Computed values

La4AuPS2 (#10); r2SCAN+rVV10 (remark: metallic, and in good metals electrons carry most of the heat); bulk/shear modulus ratio: 2.46; longitudinal acoustic velocity: 4.26 km/s; shear wave velocity: 2.19 km/s; average sound speed v_avg: 2.45 km/s; Debye temperature: 243 K; minimum lattice contribution to the thermal conductivity: 0.53 W/(m·K)
Y2Pt4Ga3Al (#115); r2SCAN; volume-specific absorption cross-section σ_abs/V of a small sphere in H₂O (400–700 nm): 25 μm²/μm³; volume-specific absorption cross-section σ_abs/V of a small sphere in H₂O (700–1350 nm): 5.1 μm²/μm³
K2TlVO4 (#59); r2SCAN; EFG Vzz (V): -2.49 ×10²¹ V/m²; ηQ(V): 0.59; absolute value of the nuclear quadrupole coupling constant of vanadium: 3.13 MHz; highest-frequency V NQR line: 0.647 MHz
BaPd3Au9 (#12); r2SCAN; formation energy: -0.27 eV atom⁻¹
FeCoAl12 (#38); r2SCAN; spectral position of the reflectivity minimum: 490 nm; reflectivity at the bottom of the spectral dip: 64 %
ErSi (#63); r2SCAN; average Er Bader charge: 1.42 e; average Si Bader charge: -1.42 e
Na2MnCl6 (R-3); r2SCAN+U+rVV10; stiffness coefficient c15: 3.0 GPa
Si2As2O7 (#2); r2SCAN+rVV10; electron effective mass me* at 4° to [1−10]: 0.94 mₑ; electron effective mass me* at 4° to [110]: 2.2 mₑ; electron effective mass at 2° from the normal to the ab plane: 5.8 mₑ